{"compound": "Mn3Be", "space_group": "Fm-3m", "method": "r2SCAN", "bulk modulus B [GPa]": 91}
{"compound": "Ga2O3", "space_group": "Immm", "method": "r2SCAN", "bulk modulus B [GPa]": 182, "experimental value": "Ga2O3 (β, C2/m): bulk modulus 185 GPa (single crystal)"}
{"compound": "orthorhombic cadmium zinc iron sulfide (Cd2Zn5Fe2S10)", "space_group": "Pma2, #28", "method": "r²SCAN+rVV10", "bulk modulus B [GPa]": 59}
{"compound": "Ni5Mn4Al6Ge3O24", "space_group": "Cm", "method": "r2SCAN", "bulk modulus B [GPa]": 192}
{"compound": "orthorhombic intermetallic MnNi4Al6", "space_group": "Immm, #71", "method": "r2SCAN", "bulk modulus B [GPa]": 140}
{"compound": "NaMoO2", "space_group": "I41/amd", "method": "r²SCAN+U", "bulk modulus B [GPa]": 132}
{"compound": "triclinic Fe3H2N3", "space_group": "P1, #1", "method": "r2SCAN", "bulk modulus B [GPa]": 57}
{"compound": "cubic zirconium tantalum nitride (Zr3TaN4)", "space_group": "Pm-3m, #221", "method": "r2SCAN", "bulk modulus B [GPa]": 284}
{"compound": "tetragonal cobalt titanium nitride (CoTi2N2)", "space_group": "P4/nmm, #129", "method": "r2SCAN", "bulk modulus B [GPa]": 260}
{"compound": "monoclinic holmium chromium oxide (HoCr2O5)", "space_group": "P21/c, #14", "method": "r²SCAN+U", "bulk modulus B [GPa]": 178}
{"compound": "hexagonal rhenium osmium boride (Re5Os4B)", "space_group": "P63/mmc, #194", "method": "r2SCAN", "bulk modulus B [GPa]": 402}
{"compound": "AlPO4", "space_group": "P-1", "method": "r2SCAN", "bulk modulus B [GPa]": 33, "experimental value": "AlPO4 (phase not stated): bulk modulus 36 GPa"}